Simulation summary

[r²SCAN] La2Ni4AgSi3 (P-4m2), Ni_La^{0} center, 30-atom simulation cell: average nearest-neighbor outward relaxation at the defect site = -0.070 angstrom, maximum host-atom displacement = 0.678 angstrom
[r²SCAN] InGa2As2Sb (Cm), v_Ga^{0} center (next to 3 As and 1 Sb), 36-atom simulation cell: average nearest-neighbor outward relaxation at the defect site = -0.212 angstrom, maximum host-atom displacement = 0.372 angstrom
[r²SCAN] Ta4NbWP6 (Imm2), Nb_Ta^{0} center (site 2 of 4), 36-atom simulation cell: average nearest-neighbor outward relaxation at the defect site = 0.004 angstrom, maximum host-atom displacement = 0.004 angstrom
[r2SCAN+D3(BJ)] NbTeBr3 (P2/c), v_Br^{0} center (site 1 of 3), 40-atom simulation cell: average nearest-neighbor outward relaxation at the defect site = 0.178 angstrom, maximum host-atom displacement = 0.243 angstrom
[PBEsol] SnSi2Ge3 (Pm), neutral Ge-on-Si antisite (site 2 of 4), 24-atom cell: average nearest-neighbor outward relaxation at the defect site = 0.037 angstrom, maximum host-atom displacement = 0.044 angstrom
[r²SCAN] ordered In0.75Al0.25As0.5Sb0.5 (Fmm2), v_As^{0} center, 32-atom simulation cell: average nearest-neighbor outward relaxation at the defect site = -0.157 angstrom, maximum host-atom displacement = 0.705 angstrom
[r²SCAN] PtAg7 (Fm-3m), neutral Pt vacancy, 32-atom cell: average nearest-neighbor outward relaxation at the defect site = -0.019 angstrom, maximum host-atom displacement = 0.019 angstrom
[r²SCAN] RhCo3Sb12 (R-3), Rh_Co^{0} center, 32-atom simulation cell: average nearest-neighbor outward relaxation at the defect site = 0.067 angstrom, maximum host-atom displacement = 0.075 angstrom
[r²SCAN] In5AlAs6 (P-1), v_In^{0} center (site 1 of 3), 36-atom simulation cell: average nearest-neighbor outward relaxation at the defect site = -0.401 angstrom, maximum host-atom displacement = 1.949 angstrom
[r²SCAN] Ca3GaN (Pm-3m), v_Ga^{0} center, 35-atom simulation cell: average nearest-neighbor outward relaxation at the defect site = 0.073 angstrom, maximum host-atom displacement = 0.079 angstrom
[r²SCAN] KNaLi2S2 (P4mm), neutral Li vacancy, 24-atom cell: average nearest-neighbor outward relaxation at the defect site = 0.090 angstrom, maximum host-atom displacement = 0.287 angstrom
[r²SCAN] Y3PdZn3Ge2 (P31m), v_Y^{0} center, 54-atom simulation cell: average nearest-neighbor outward relaxation at the defect site = -0.045 angstrom, maximum host-atom displacement = 0.094 angstrom